We ran r²SCAN on tetragonal zircon VBiO4 (100) (O termination above BiVO2, from the bulk band edges) and found that its electron affinity is 4.79 eV.
When Bi2CaO5 (023) (space group Cmcm, no. 63) (O termination above O and O) is calculated with r²SCAN, the work function is 4.81 eV.
When V3NiO8 (space group P1, no. 1) is calculated with r2SCAN+U, the nearest neighbours (V–O) is 1.61 Å and the nearest neighbours (Ni–O) is 1.95 Å.
We ran r2SCAN with HSE06 band edges on a tantalum vacancy defect (Vac(Ta)) in Ta2Ca4O9 (space group P2_1/c, no. 14) (site 4e at 0.17 0.51 0.34) and found that its emission width at 300 K (electron capture at charge -4) is 0.61 eV.
When a strontium-on-indium antisite defect (Sr(In)) in In2Sr3P4 (space group Pnnm, no. 58) (in the growth that favours it most) is calculated with r2SCAN+rVV10 with HSE06 band edges, the formation energy with Fermi level in mid gap is 1.37 eV.
We ran r²SCAN on NdP (110) (space group Fm-3m, no. 225) (half a layer of NdP termination above NdP) and found that its work function is 3.85 eV.
When a hydrogen vacancy defect (Vac(H)) in MgCsH3 (space group R-3m, no. 166) (site 18h at 0.14 0.86 0.56) is calculated with r2SCAN with HSE06 band edges (remark: further charges may be stable), the emission width at 300 K (hole capture at charge 0) is 0.69 eV.
When IrNi2Se6 (space group C2/m, no. 12) is calculated with r2SCAN+rVV10, the exfoliation energy is 36.6 meV/Å², the exfoliation energy is 137 meV/atom, the layer states at Fermi level is 0.27 per eV per atom, the layer work function is 5.47 eV and the layer thickness between outermost nuclei is 2.70 Å.